First-principles data

Crystal; Space group; observed; Method; Result
F1 K2 P3 Th2; R-3m; -; GW (G₀W₀@r2SCAN); calculated bandgap 1.7 eV
Re1 Sb5 Zr10; I422; -; DFT-r2SCAN; cell volume per atom 22 Å³ per atom
K1 O6 V1 W1; Cc; -; DFT-r2SCAN; "density 4.64 g/cm^3; energy above the convex hull of competing phases 17 meV atom⁻¹; atomization energy per atom 5.83 eV per atom"
Li17 Si7 Sr6; Fm-3m; -; DFT-r2SCAN; "maximum local moment m_max 0.30 μB; magnetisation μ0M 0.02 T; abs((N_↑ − N_↓)/(N_↑ + N_↓)) at EF 94 %; magnetic energy difference ΔE = E_other − EFM (lowest-energy other order) 12 meV per magnetic atom"
Hg3 K3 Na2; P6_3/mcm; -; r2SCAN+rVV10; "density 4.63 g/cm^3; energy above the convex hull of competing phases 24 meV atom⁻¹; atomization energy per atom 1.07 eV per atom; density of states at the Fermi level 0.41 per eV per atom"
P1 Rh1 Se1; P2_13; -; DFT-r2SCAN; calculated bandgap 1.4 eV
CuTaTe5; I-4; -; r2SCAN+rVV10; cell volume per atom 33 Å³ per atom
Li4 P2 S6; P-31m; -; DFT-HSE06; magnetization M 0.0 μ_B/atom
As4 Ba3 Pb6 S15; R3m; -; DFT-r2SCAN; electronic contribution to the dielectric constant 7.63
Ge2 Ta1; Pnma; Ge2 Ta1 (C40, P6222): band gap = 0 eV (a metal, no gap); r2SCAN+rVV10; calculated bandgap 0.0 eV
CsCl-type TlI; Pm-3m; -; a model fitted to full electron-phonon transport (PBEsol, on bands fitted to HSE06's, with spin-orbit coupling); maximum p-type power factor (direction-averaged, from a model fitted to full matrix elements) 5.5 μW/(cm K²)
SrRu4As12; Im-3; -; PBEsol, at 300 K with vibrations; V(300 K) from PBEsol including phonons 18.25 Å³ per atom